Calculated properties

cubic LaCoO3
functional: AM05
remark: doubtful
largest atomic spin magnetic moment: 1.292 μ_B

TiVO4 (space group Pmn21), +2.25% shear strain between [001] and [100]
functional: GGA-PBEsol
largest atomic spin magnetic moment: 0.627 μ_B
strain energy Es: 1.254 meV per atom
stress in shear: 1.103 GPa

Br2 Mn1, 2D sheet, at the lattice parameters of FeBr2
functional: revPBE
largest atomic spin magnetic moment: 4.431 μ_B

F3 Ti1, 2D sheet, -2% in-plane biaxial strain
functional: r²SCAN
largest atomic spin magnetic moment: 0.904 μ_B
strain energy Es: 6.229 meV per atom
average in-plane stress σ2D (+ tensile, − compressive): -1.185 N/m

Cr3 Li2 Nb1 O8 (space group Cc)
functional: r²SCAN
largest atomic spin magnetic moment: 2.850 μ_B

Ca2RuCrO6 (space group P4/mmm)
functional: PBE+U
largest atomic spin magnetic moment: 2.770 μ_B

O6 Pb2 Ru1 Zr1 (space group P4/mmm)
functional: HSE
largest atomic spin magnetic moment: 1.188 μ_B

NaGdO2 (space group I41/amd), +3% biaxial strain in the (001) plane
functional: GGA-PBE
largest atomic spin magnetic moment: 6.792 μ_B
strain energy Es: 14.95 meV per atom
mean in-plane stress (negative in compression): 5.295 GPa

Li2 Mn1 O2 (space group Immm)
functional: HSEsol
remark: not the ground state; doubtful: the run may have ended in a false, metastable or unconverged electronic or spin state
largest atomic spin magnetic moment: 2.609 μ_B

Ni2 O9 Sr1 Ta2 (space group Cmc21)
functional: PBE+U
largest atomic spin magnetic moment: 1.540 μ_B

C1 Hf1 N1 V1 (space group P4/mmm)
functional: LDA (VWN)
remark: doubtful
largest atomic spin magnetic moment: 0.000 μ_B

Cu5 Mn4 Sr1 Zn2 (space group P4/mbm)
functional: GGA-PBE
largest atomic spin magnetic moment: 3.410 μ_B